| crystal | space group | case | theory | remark | result |
|---|---|---|---|---|---|
| monoclinic hafnium oxide | P21/c, monoclinic | Ru_i, net spin 1 μB at charge +3 and 2 μB at charge +2 | DD-r2SCAN | a lower electronic state was found; the spin is unsure; such values missed their lab check | spectral width of the emission at T = 0 K (e⁻ capture, initial q = +3) 0.68 eV |
| 4H-silicon carbide | P63mc, hexagonal | B_Si-V_Si pair, on the hexagonal site of Si and the hexagonal site of Si, net spin 2 μB at charge -1 and 3 μB at charge -2, in a metastable form at charge -1 | HISS | may be a broken-symmetry spin state; the spin is unsure; the pair isn't bound at some charges; such values missed their lab check | spectral width of the emission at T = 0 K (e⁻ capture, initial q = -1) 0.33 eV; PL FWHM (0 K, hole capture, initial charge -2) 0.34 eV |